Computed values

compound; symmetry; system; theory; result
high-temperature tetragonal niobium oxyphosphate; -; Ta_Nb defect, 1/4 substitution; DSH; "calculated largest energy gap near the Fermi level 6.156 eV; calculated HOMO-LUMO gap 6.156 eV"
Fe13Ge3; Pm-3m; Ga_Fe defect (site 4 of 4), 1/26 substitution; DFT-r2SCAN; "average DOS within approximately ±0.4 eV of the Fermi level 0.590 states/eV per atom; spin polarisation of the electronic states near the Fermi level -39.52 %; largest on-site spin moment 2.903 Bohr magnetons"